cubic iridium (Fm-3m, #225), step along [010] on the (100) surface, one atomic layer in height, derived from (401) without reconstruction, steps separated by terraces of width 7.7 Å; r2SCAN+rVV10 on rescaled PBEsol geometries (remark: such dipoles came out smaller than the few measured ones); step dipole moment per period (positive if it lowers the work function): 0.295 D
Cu (Fm-3m), A step (close-packed, with a square microfacet) on the (111) surface, unreconstructed, one layer high, from the vicinal (223) surface with terraces 10.2 Å wide; LDA on rescaled PBEsol geometries (remark: such dipoles came out smaller than the few measured ones); step dipole moment per period (positive if it lowers the work function): 0.122 D